| Formula | Case | Functional | Shortest N-Co bond length between adsorbate and surface [Å] | Maximum adsorption-induced Zr–N bond length change [Å] | Maximum adsorption-induced Zr–C bond length change [Å] | Maximum adsorption-induced C–N bond length change [Å] |
|---|---|---|---|---|---|---|
| ZrCp(NMe2)3 adsorbed on bare Co(0001) | undissociated, 0.68 molecules/nm² | r²SCAN+rVV10 | 2.12 | 0.111 | 0.081 | 0.021 |